## orthorhombic MgYZn4 (Immm, no. 71)
MACE-MPA-0 (machine-learned potential) results
volume: 19.0 Å³/atom

## tetragonal Nb6Mo4CoRu (I4/mmm, no. 139)
SCAN+rVV10 results
density of states within about 0.4 eV of the Fermi level: 0.673 states/eV per atom
spin polarisation near the Fermi level: 10.94 %
largest spin moment on one atom: 1.655 μB

## rhombohedral Au3VS3Se (R3m, no. 160)
r2SCAN+SOC results
energy of formation: -0.32 eV/atom

## orthorhombic NiBiTe (Pmn21, no. 31)
DFT (PBEsol) results
lowest optical phonon at the zone centre (negative if imaginary): 67.38 cm⁻¹

## HgBeZn2S2Se2 (P2), +4.5% shear strain between [001] and [010]
HSE06 hybrid DFT results
mean distance to the nearest neighbour: 2.284 Å
shortest distance from Hg to its first shell of neighbours: 2.530 Å
longest distance from Hg to its first shell of neighbours: 2.611 Å

## double perovskite Ba2YSbO6
DFT (PBEsol) results
shear modulus (Hill average): 83.33 GPa
Young's modulus (Hill average): 209.3 GPa
elastic constant C11: 285.5 GPa
elastic constant C12: 71.82 GPa
elastic constant C44: 70.51 GPa

## Pb2Sn2Se2STe (Cm)
HSE06 hybrid DFT results
volume: 29.2 Å³/atom

## orthorhombic SmNi2P2 (Fmmm, no. 69)
PBEsol+DMFT results
largest lasting moment of a d shell in the paramagnet: 0.019 μB
largest instantaneous moment of a d shell: 0.971 μB
mass enhancement of the quasiparticles: 1.152

## rhombohedral BAl3Sb4 (R3m, no. 160)
r2SCAN meta-GGA results
lowest optical phonon at the zone centre (negative if imaginary): 44.29 cm⁻¹

## tetragonal HfMo3 (P4/mmm, no. 123)
OFR2 results
calculated band gap: 0.00 eV

## trigonal Au2In2Sb (P-3m1, no. 164)
r2SCAN meta-GGA results
lattice constant a: 4.464 Å
lattice constant c: 6.984 Å
density: 10.27 g/cm³
mean distance to the nearest neighbour: 2.812 Å

## CsNbI6 (R-3m)
DFT (PBEsol) results
hole mass (harmonic mean over directions): 1.296 m_e
elastic constant C11: 17.64 GPa
elastic constant C12: 8.24 GPa
elastic constant C13: 2.97 GPa
elastic constant C33: 21.53 GPa

## Na2HgBrCl3 (Amm2)
BEEF-vdW results
mean electron mass: 0.49 m_e

## NiGe (P6/mmm)
r2SCAN meta-GGA results
resistivity times mean free path, ρλ (along c): 6.895 10⁻¹⁶ Ω m²
energy relative to the Pnma structure: 96.06 meV/atom

## hexagonal ordered Zr0.5Ti0.5N (P-6m2, no. 187)
r2SCAN+D3(BJ)-ATM results
volume: 10.7 Å³/atom

## triclinic Be2Zn4Se4STe (P1, no. 1)
DFT (PBEsol) results
bulk modulus: 67 GPa

## triclinic RbSnAlF6 (P1, no. 1)
DFT (PBEsol) results
energy of formation: -2.98 eV/atom

## tetragonal V2PtGa (P4/mmm, no. 123)
MS-PBEl results
calculated band gap: 0.00 eV

## monoclinic CuSn2GaO4 (C2/m, no. 12), +3% strain along the [001] axis, no transverse cell relaxation
HSE06 hybrid DFT results
lowest optical phonon at the zone centre (negative if imaginary): 67.46 cm⁻¹

## AlS (R-3m)
PET-OMAD-S+D3(BJ) (machine-learned potential) results
lowest optical phonon at the zone centre (negative if imaginary): 52.97 cm⁻¹
mean lattice thermal conductivity at 300 K: 16.65 W/(m K)
lattice thermal conductivity across the c axis at 300 K: 23.55 W/(m K)
lattice thermal conductivity along the c axis at 300 K: 2.851 W/(m K)
mean lattice thermal conductivity at 300 K with a single isotope of each element: 16.81 W/(m K)

## rhombohedral La4Sc (R-3m, no. 166)
DFT (PBEsol) results
elastic constant C33: 63.72 GPa
elastic constant C44: 15.38 GPa
Poisson's ratio (Hill average): 0.248
longitudinal speed of sound in a polycrystal: 2.922 km/s
transverse speed of sound in a polycrystal: 1.692 km/s
elastic Debye temperature: 176.9 K

## KNbO3 (Amm2), +2.4% biaxial strain in the (001) plane, other dimensions held
revTPSS results
calculated smallest direct gap: 2.989 eV

## tetragonal ordered Na1.5Li0.5Te (P-4m2, no. 115)
MACE-MPA-0 (machine-learned potential) results
shear modulus (Hill average): 11.51 GPa
Young's modulus (Hill average): 29.47 GPa
elastic constant C11: 38.32 GPa
elastic constant C12: 14.05 GPa
elastic constant C13: 14.55 GPa
elastic constant C33: 37.76 GPa

## tetragonal Al3P2N (I-4m2, no. 119)
DFT-LDA results
lowest optical phonon at the zone centre (negative if imaginary): 127.2 cm⁻¹